{"formula": "Sn2SbSe4", "sg": "Fdd2, no. 43", "case": "(100) slab, film thickness 10.4 Å", "xc": "DFT-HSE06", "remark": "doubtful: it includes the strain energy of another functional's geometry", "surface formation energy [J/m²]": 0.20}
{"formula": "VMnFeGa", "sg": "F-43m, no. 216", "case": "(110) slab, film thickness 6.0 Å", "xc": "r2SCAN+rVV10", "remark": "doubtful: it includes the strain energy of another functional's geometry", "surface formation energy [J/m²]": 1.98}
{"formula": "Fe5Pt5Pd2", "sg": "C2/m, no. 12", "case": "(100) slab, film thickness 18.1 Å", "xc": "EAM (force field)", "surface formation energy [J/m²]": 2.44}
{"formula": "Pd2Au8Ag", "sg": "C2/m, no. 12", "case": "(100) slab, film thickness 14.0 Å", "xc": "EAM (force field)", "surface formation energy [J/m²]": 1.41}
{"formula": "KAlTi2O6", "sg": "C2/c, no. 15", "case": "(100) slab, film thickness 8.4 Å", "xc": "DFT-PBEsol", "surface formation energy [J/m²]": 1.27}
{"formula": "Au4Sn2Bi3", "sg": "C2/m, no. 12", "case": "(010) slab, film thickness 8.4 Å", "xc": "DFT-PBEsol", "surface formation energy [J/m²]": 0.58}
{"formula": "ordered Hf0.5Zr0.5O2", "sg": "Pc, no. 7", "case": "(010) slab, film thickness 10.1 Å", "xc": "MACE-MPA-0 (machine-learned potential)", "surface formation energy [J/m²]": 1.50}
{"formula": "Ta2Ru", "sg": "I4/mmm, no. 139", "case": "(001) slab, film thickness 9.7 Å", "xc": "HISS+SOC", "remark": "doubtful: it includes the strain energy of another functional's geometry", "surface formation energy [J/m²]": 4.43}
{"formula": "Y2Pd2Cu3", "sg": "C2/m, no. 12", "case": "(100) slab, film thickness 8.9 Å", "xc": "SG4", "remark": "doubtful: it includes the strain energy of another functional's geometry", "surface formation energy [J/m²]": 1.41}
{"formula": "Ca2VO4", "sg": "Pbam, no. 55", "case": "(010) slab, film thickness 4.6 Å", "xc": "DFT-PBEsol", "surface formation energy [J/m²]": 1.41}
{"formula": "MgPdF4", "sg": "Cmmm, no. 65", "case": "(010) slab, film thickness 13.3 Å", "xc": "HISS", "remark": "doubtful: it includes the strain energy of another functional's geometry", "surface formation energy [J/m²]": 0.46}
{"formula": "Ti3In3Al2", "sg": "P-62m", "case": "(10-10) surface, 12.8 Å film", "xc": "DFT-HSE06", "remark": "doubtful: it includes the strain energy of another functional's geometry", "surface formation energy [J/m²]": 1.38}